First-principles data

| Formula | Symmetry | System | experiment | Functional | Remark | Result |
|---|---|---|---|---|---|---|
| SbNO₂F₆ | Cmmm | P = 4 GPa | - | HSE06+D3 | - | calculated minimum direct band gap 6.238 eV; median of the optical transition energies 14.19 eV |
| ordered Hg₀.₆Zn₀.₄S | I4̄m2 | -0.5% [001] uniaxial strain | - | HSE06 | - | calculated minimum direct band gap 1.285 eV; strain energy 0.076 meV/atom; uniaxial stress (+ tensile, − compressive) -0.194 GPa |
| Sn₃Cd₃S₄Se₂ | C2/m | - | - | Hartree-Fock | - | calculated minimum direct band gap 5.769 eV |
| ZnSe | P6₃/mmc | - | ZnSe (F-43m): band gap = 2.7 eV (bulk) | HSE06 | doubtful | calculated minimum direct band gap 1.952 eV |